Simulation summary

C5H11Cl3GaN (P-1)
functional: r²SCAN+rVV10 shifted to the HSE06 gap
direct absorption onset at α = 1 μm⁻¹: 6.87 eV
calculated onset–gap separation (E_onset − E_gap): 0.20 eV
direct absorption onset at α = 10 μm⁻¹: 7.05 eV
direct absorption coefficient at 589 nm: 0.00 per μm
ideal solar cell efficiency for a 0.5 μm thick absorber with direct absorption only: 0.0 %

AgBS2O8 (P4/ncc)
functional: r²SCAN shifted to the HSE06 gap
direct absorption onset at α = 1 μm⁻¹: 6.47 eV
calculated onset–gap separation (E_onset − E_gap): 0.69 eV
direct absorption onset at α = 10 μm⁻¹: 8.30 eV
direct absorption coefficient at 589 nm: 0.00 per μm
ideal solar cell efficiency for a 0.5 μm thick absorber with direct absorption only: 0.0 %

Ca3Si3O8(OH)2 (P-1)
functional: r²SCAN shifted to the HSE06 gap
direct absorption onset at α = 1 μm⁻¹: 7.34 eV
calculated onset–gap separation (E_onset − E_gap): 0.71 eV
direct absorption onset at α = 10 μm⁻¹: 8.25 eV
direct absorption coefficient at 589 nm: 0.00 per μm
ideal solar cell efficiency for a 0.5 μm thick absorber with direct absorption only: 0.0 %

YBi2TaO7 (Imma)
functional: r²SCAN shifted to the HSE06 gap with spin–orbit coupling
direct absorption onset at α = 1 μm⁻¹: 3.07 eV
calculated onset–gap separation (E_onset − E_gap): 0.30 eV
direct absorption onset at α = 10 μm⁻¹: 3.61 eV
direct absorption coefficient at 589 nm: 0.00 per μm
ideal solar cell efficiency for a 0.5 μm thick absorber with direct absorption only: 3.8 %

ordered K0.5Na0.5C (Pnma)
functional: r²SCAN shifted to the HSE06 gap
direct absorption onset at α = 1 μm⁻¹: 5.60 eV
calculated onset–gap separation (E_onset − E_gap): 0.13 eV
direct absorption onset at α = 10 μm⁻¹: 6.06 eV
direct absorption coefficient at 589 nm: 0.00 per μm
ideal solar cell efficiency for a 0.5 μm thick absorber with direct absorption only: 0.0 %

CaVSbO6 (P-31c)
functional: r²SCAN shifted to the HSE06 gap
direct absorption onset at α = 1 μm⁻¹: 3.37 eV
calculated onset–gap separation (E_onset − E_gap): 0.20 eV
direct absorption onset at α = 10 μm⁻¹: 3.56 eV
direct absorption coefficient at 589 nm: 0.00 per μm
ideal solar cell efficiency for a 0.5 μm thick absorber with direct absorption only: 1.8 %

RbSbP2S6 (P21)
functional: r²SCAN+rVV10 shifted to the HSE06 gap
direct absorption onset at α = 1 μm⁻¹: 3.33 eV
calculated onset–gap separation (E_onset − E_gap): 0.20 eV
direct absorption onset at α = 10 μm⁻¹: 3.54 eV
direct absorption coefficient at 589 nm: 0.00 per μm
ideal solar cell efficiency for a 0.5 μm thick absorber with direct absorption only: 2.1 %

SrGa2Se4 (Cccm)
functional: r²SCAN+rVV10 shifted to the HSE06 gap
direct absorption onset at α = 1 μm⁻¹: 3.68 eV
calculated onset–gap separation (E_onset − E_gap): 0.90 eV
direct absorption onset at α = 10 μm⁻¹: 3.90 eV
direct absorption coefficient at 589 nm: 0.00 per μm
ideal solar cell efficiency for a 0.5 μm thick absorber with direct absorption only: 0.5 %

CsNaNbOF5 (Pbcn)
functional: r²SCAN shifted to the HSE06 gap
direct absorption onset at α = 1 μm⁻¹: 6.52 eV
calculated onset–gap separation (E_onset − E_gap): 0.08 eV
direct absorption onset at α = 10 μm⁻¹: 7.40 eV
direct absorption coefficient at 589 nm: 0.00 per μm
ideal solar cell efficiency for a 0.5 μm thick absorber with direct absorption only: 0.0 %

Tl2PaCl6 (P21/c)
functional: r²SCAN+rVV10 shifted to the HSE06 gap
direct absorption onset at α = 1 μm⁻¹: 4.15 eV
calculated onset–gap separation (E_onset − E_gap): 0.84 eV
direct absorption onset at α = 10 μm⁻¹: 6.68 eV
direct absorption coefficient at 589 nm: 0.00 per μm
ideal solar cell efficiency for a 0.5 μm thick absorber with direct absorption only: 0.3 %

LiTaF6 (R-3)
functional: r²SCAN shifted to the HSE06 gap
direct absorption onset at α = 1 μm⁻¹: 8.71 eV
calculated onset–gap separation (E_onset − E_gap): 0.05 eV
direct absorption onset at α = 10 μm⁻¹: 8.78 eV
direct absorption coefficient at 589 nm: 0.00 per μm
ideal solar cell efficiency for a 0.5 μm thick absorber with direct absorption only: 0.0 %

Tl2BiAuBr6 (P1)
functional: r²SCAN+rVV10 shifted to the HSE06 gap
direct absorption onset at α = 1 μm⁻¹: 3.39 eV
calculated onset–gap separation (E_onset − E_gap): 0.29 eV
direct absorption onset at α = 10 μm⁻¹: 3.75 eV
direct absorption coefficient at 589 nm: 0.00 per μm
ideal solar cell efficiency for a 0.5 μm thick absorber with direct absorption only: 1.9 %

RbNaPu2Cl8 (P2/m)
functional: r²SCAN+rVV10 shifted to the HSE06 gap
direct absorption onset at α = 1 μm⁻¹: 4.40 eV
calculated onset–gap separation (E_onset − E_gap): 0.76 eV
direct absorption onset at α = 10 μm⁻¹: 6.12 eV
direct absorption coefficient at 589 nm: 0.00 per μm
ideal solar cell efficiency for a 0.5 μm thick absorber with direct absorption only: 0.0 %

Na5TlF8 (I-4)
functional: r²SCAN shifted to the HSE06 gap
direct absorption onset at α = 1 μm⁻¹: 5.36 eV
calculated onset–gap separation (E_onset − E_gap): 0.07 eV
direct absorption onset at α = 10 μm⁻¹: 5.89 eV
direct absorption coefficient at 589 nm: 0.00 per μm
ideal solar cell efficiency for a 0.5 μm thick absorber with direct absorption only: 0.0 %

LiTlDyCl5 (C2/c)
functional: r²SCAN+rVV10 shifted to the HSE06 gap
remark: 4f levels left out
direct absorption onset at α = 1 μm⁻¹: 5.48 eV
calculated onset–gap separation (E_onset − E_gap): 0.21 eV
direct absorption onset at α = 10 μm⁻¹: 5.82 eV
direct absorption coefficient at 589 nm: 0.00 per μm
ideal solar cell efficiency for a 0.5 μm thick absorber with direct absorption only: 0.0 %

Cs4KTl3Br8 (R-3m)
functional: r²SCAN+rVV10 shifted to the HSE06 gap
direct absorption onset at α = 1 μm⁻¹: 4.53 eV
calculated onset–gap separation (E_onset − E_gap): 0.30 eV
direct absorption onset at α = 10 μm⁻¹: 5.16 eV
direct absorption coefficient at 589 nm: 0.00 per μm
ideal solar cell efficiency for a 0.5 μm thick absorber with direct absorption only: 0.0 %

Rb6HCl2F3 (C2/m)
functional: r²SCAN+rVV10 shifted to the HSE06 gap
direct absorption onset at α = 1 μm⁻¹: 5.08 eV
calculated onset–gap separation (E_onset − E_gap): 0.35 eV
direct absorption onset at α = 10 μm⁻¹: 5.18 eV
direct absorption coefficient at 589 nm: 0.00 per μm
ideal solar cell efficiency for a 0.5 μm thick absorber with direct absorption only: 0.0 %

KAtCl4 (I4/mcm)
functional: r²SCAN+rVV10 shifted to the HSE06 gap
direct absorption onset at α = 1 μm⁻¹: 3.49 eV
calculated onset–gap separation (E_onset − E_gap): 0.18 eV
direct absorption onset at α = 10 μm⁻¹: 4.34 eV
direct absorption coefficient at 589 nm: 0.00 per μm
ideal solar cell efficiency for a 0.5 μm thick absorber with direct absorption only: 0.9 %

Na3MoO4F (Pnma)
functional: r²SCAN shifted to the HSE06 gap
direct absorption onset at α = 1 μm⁻¹: 6.23 eV
calculated onset–gap separation (E_onset − E_gap): 0.02 eV
direct absorption onset at α = 10 μm⁻¹: 6.25 eV
direct absorption coefficient at 589 nm: 0.00 per μm
ideal solar cell efficiency for a 0.5 μm thick absorber with direct absorption only: 0.0 %

Rb3PdF6 (P21/c)
functional: r²SCAN shifted to the HSE06 gap
direct absorption onset at α = 1 μm⁻¹: 3.10 eV
calculated onset–gap separation (E_onset − E_gap): 0.11 eV
direct absorption onset at α = 10 μm⁻¹: 3.51 eV
direct absorption coefficient at 589 nm: 0.00 per μm
ideal solar cell efficiency for a 0.5 μm thick absorber with direct absorption only: 1.1 %

NaPrCu2F8 (I422)
functional: r²SCAN shifted to the HSE06 gap
remark: 4f levels left out
direct absorption onset at α = 1 μm⁻¹: 5.65 eV
calculated onset–gap separation (E_onset − E_gap): 0.08 eV
direct absorption onset at α = 10 μm⁻¹: 5.85 eV
direct absorption coefficient at 589 nm: 0.00 per μm
ideal solar cell efficiency for a 0.5 μm thick absorber with direct absorption only: 0.0 %

K4Na3AgCl8 (R-3m)
functional: r²SCAN+rVV10 shifted to the HSE06 gap
direct absorption onset at α = 1 μm⁻¹: 6.26 eV
calculated onset–gap separation (E_onset − E_gap): 1.25 eV
direct absorption onset at α = 10 μm⁻¹: 6.87 eV
direct absorption coefficient at 589 nm: 0.00 per μm
ideal solar cell efficiency for a 0.5 μm thick absorber with direct absorption only: 0.0 %

ordered RbI0.2Cl0.8 (C2/m)
functional: r²SCAN+rVV10 shifted to the HSE06 gap
direct absorption onset at α = 1 μm⁻¹: 5.45 eV
calculated onset–gap separation (E_onset − E_gap): 0.42 eV
direct absorption onset at α = 10 μm⁻¹: 6.42 eV
direct absorption coefficient at 589 nm: 0.00 per μm
ideal solar cell efficiency for a 0.5 μm thick absorber with direct absorption only: 0.0 %

K3Ti2NbO8 (P-3m1)
functional: r²SCAN shifted to the HSE06 gap
direct absorption onset at α = 1 μm⁻¹: 4.28 eV
calculated onset–gap separation (E_onset − E_gap): 0.18 eV
direct absorption onset at α = 10 μm⁻¹: 4.88 eV
direct absorption coefficient at 589 nm: 0.00 per μm
ideal solar cell efficiency for a 0.5 μm thick absorber with direct absorption only: 0.0 %